First-principles data

Crystal & System & Theory & Remark & Optical charge-transition level from charge +2 to +1, relative to the 4H-SiC VBM [eV] & Reorganization energy in the final charge state, q = +2 → +1 [eV] & ΔQ between the relaxed geometries of charge states +2 and +1 [amu^½ Å] \\
\hline
near-interface carbon interstitial in SiO$_{2}$/4H-SiC(1$\bar{1}$00) & 5.7 Å from interface 1 in the amorphous SiO$_{2}$ layer, with 1 O and 1 Si nearest neighbors at charge +2 versus 1 O and 2 Si at charge -2 & HSE06 & one site in one model; a metastable level; includes a wider rearrangement of the stack; this method missed its lab check; includes rebonding & 3.07 & 2.63 & 21.9 \\